First-principles data

compound & symmetry & system & method & barrier for electrons from CdTe by HSE06 [eV] & barrier for holes from CdTe by HSE06 [eV] & limiting barrier from CdTe by HSE06 [eV] \\
\hline
orthorhombic PbYCuS₃ & Pnma & (010) facet, against: CdTe & band alignment (HSE06, as a correction to r2SCAN+rVV10) & 1.44 & -0.53 & -0.53 \\
rhombohedral SrCd₂Br₆ & R3̄ & (0001) facet, against: CdTe & band alignment (HSE06, as a correction to r2SCAN+rVV10) & 0.34 & 2.29 & 0.34 \\